Computed values

K3As2 [P2_1] by r2SCAN+rVV10 → E_f -0.44 eV per atom
Y2BeO4 [Pnma], interstitial K by r2SCAN, against HSE06's band edges → donor ionization energy 1.13 eV, depth ΔE of the deepest defect level from the closer of E_c and E_v 1.13 eV
Sr7Sn(BO3)6 [R-3] by HSE06 hybrid DFT → theoretical VBM–CBM gap 5.67 eV
CuAl3O6 [C2], (31-1) surface by r2SCAN+U → surface energy 1.67 J m⁻²
OsSi22O44(PO4) [C2] by r2SCAN meta-GGA → density 2.81 g/cc, energy relative to competing phases 69 meV/atom, cohesive energy 6.32 eV per atom
cadmium silicon diphosphide [Pna2_1], (010) surface by r2SCAN+rVV10 → ionization potential 5.77 eV
BaGdNi4Si4 [P4/mmm] by r2SCAN meta-GGA → K_0 86 GPa
CsHf11Bi3 [P-3m1] by r2SCAN meta-GGA → percentage area of the main crystallographic form in the equilibrium habit 91 %, particle flatness (Wulff model) 18.15, particle elongation (Gibbs–Wulff construction) 1, Wulff crystal sphericity 0.31
La2WO6 [P321] by r2SCAN+U → E_f -3.25 eV per atom [experiment: La2WO6 (phase not stated): formation enthalpy = -2807 kJ/mol]
TcP [Pnma], (011) surface by r2SCAN meta-GGA → surface energy 1.65 J m⁻²
hafnium zirconate [C2/m] by r2SCAN meta-GGA → magnetization M 0.00 μ_B/atom
Li24Hf12AsN23 [P31m] by r2SCAN meta-GGA → theoretical VBM–CBM gap 1.86 eV
Ti2TaNbC4 [I-4m2] by r2SCAN meta-GGA → density 8.12 g/cc, energy relative to competing phases 0 meV/atom, cohesive energy 7.65 eV per atom, Fermi-level density of states 0.27 per eV per atom
LaCu2Al10 [Fmmm] by r2SCAN meta-GGA → E_f -0.22 eV per atom
Mg12Pt10Zn3 [R3m] by r2SCAN meta-GGA → theoretical VBM–CBM gap 0.00 eV
Ce3ZrO8 [Pm-3m] by r2SCAN meta-GGA → theoretical VBM–CBM gap 2.17 eV
Cs2Cd2O3 [P2_1/m] by r2SCAN meta-GGA → K_0 41 GPa
CaBeO2 [Cmcm] by r2SCAN meta-GGA → cell volume per atom 13.8 Å³/atom
zirconium sulfocarbide [R-3m] by r2SCAN meta-GGA → K_0 165 GPa [experiment: Zr2CS (MAX 211): bulk modulus = 186 GPa (anvil cell compression)]
Sr2Pd2Au15 [R-3m], (0001) surface by r2SCAN meta-GGA → surface energy 0.97 J m⁻²
Na2ScInS4 [P2/m] by r2SCAN meta-GGA → E_f -1.54 eV per atom
Rh2Pd2HgGa3 [P4/mmm] by r2SCAN meta-GGA → E_f -0.58 eV per atom
RhCuGa2 [P4_222] by r2SCAN+rVV10 → E_f -0.44 eV per atom
Mn3Fe3As2P [P-62m] by r2SCAN meta-GGA → shear elastic modulus 85 GPa, Young's modulus of elasticity 217 GPa